Calculated properties

r²SCAN gives intermetallic TiPt₂Zn₃ in C2/m, monoclinic a second-order elastic constant C46 of 3.4 GPa.
r²SCAN predicts that Ba3Mg2Au4Ga2 in P-3m1 has a CIELAB lightness L* of 85, a CIELAB a* of -2, a b* (CIELAB color) of -2 and a C* (CIELAB color) of 4.
r²SCAN gives Rh₂ZrSi (rhodium zirconium silicide) in Cmcm, orthorhombic a density of states at the Fermi level of 0.52 per eV per atom.
r²SCAN gives Ba₂ZnTcO₆ (barium zinc technetium oxide) in Fm3̄m, cubic an Im ε_inter at ħω = 0.5 eV of 1.2, an Im ε_inter at ħω = 0.75 eV of 0.08, an Im ε_inter at ħω = 1 eV of 0.00, an Im ε_inter at ħω = 1.25 eV of 0.00, an Im ε_inter at ħω = 1.5 eV of 0.00 and an Im ε_inter at ħω = 2 eV of 1.3.
r²SCAN predicts that LuRu₂Si₂ (lutetium ruthenium silicide) in I4/mmm, tetragonal has a 3p-projected electron count per Si site in the occupied bands of 2.8 and an occupied Si 3p band center relative to the Fermi level of -3.71 eV.
r2SCAN+U gives ThPuBr₆ (thorium plutonium bromide) in R3̄, rhombohedral a volume per atom of 37 Å³ per atom.
r²SCAN predicts that intermetallic Ti₅TaRu₆ in Immm, orthorhombic has a volume per atom of 15 Å³ per atom.
r2SCAN shifted to the HSE06 gap gives B₄PoO₈ in C2/c, monoclinic a real part of the refractive index for E ∥ b at 589 nm of 1.94, a real part of the refractive index at 589 nm with the electric field 30° off the a axis of 1.98 and a refractive index at 55° from [001] at a wavelength of 589 nm of 2.03.